Calculated properties

polar orthorhombic (Pca21) ZrO2 with Sc on 6.25% of the cation sites and compensating vacancies on 1.56% of the O sites, (111) film at -1% biaxial strain, one quasi-random Zr30Sc2O63 cell, uniform polarization reversal through the tetragonal structure / DFT-LDA (remark: not checked against measurements; probably an upper bound) / ferroelectric switching barrier: 24.1 meV per formula unit
gallium-doped wurtzite Al<sub>0.75</sub>Sc<sub>0.25</sub>N (16.7% of cation sites), biaxially strained (+3%) (0001) film, single Al<sub>28</sub>Sc<sub>12</sub>Ga<sub>8</sub>N<sub>48</sub> SQS, coherent polarization reversal through the layered hexagonal phase / r2SCAN+rVV10 (remark: not checked against measurements) / ferroelectric switching barrier: 152.5 meV per formula unit / end-point energy difference of the switching path (final minus initial) at fixed dopant arrangement: 4.3 meV per formula unit